Simulation summary

crystal	space group	system	functional	result
hexagonal Fe6Ga2B(11-20)	P-62m	top layer Fe, then 2 Fe	r2SCAN meta-GGA	work function 4.50 eV
Ta3NbSe2	P4mm	-	r2SCAN+rVV10	formation energy -0.58 eV/atom
MnRh5Al4	P4/mmm	(110) surface, ending in MnRh5Al4 over MnRh5Al4	r2SCAN meta-GGA	surface energy 2.14 J/m2
orthorhombic Cu2MgSiSe2S2(112)	Fmm2	top layer MgSiSeS, then Cu2SeS, from the bulk band edges	r2SCAN meta-GGA	electron affinity 3.67 eV